Computed values

Fe3NiSb3As5 (Pm, no. 6); PBE; net magnetic moment μ 0.1 Bohr magnetons per atom